Task: estimate the r2SCAN+rVV10 result for the Cr_Si defect in S2Si (P2_1/c, #14) (sublattice concentration 1/12) (remark: doubtful: it includes the strain energy of another functional's geometry).
Answer: energy of substitution 1.00 eV

Q: What does optPBE-vdW give for As4Co3P4Rh (P1, #1)?
A: The median optical transition energy E_med is 2.676 eV.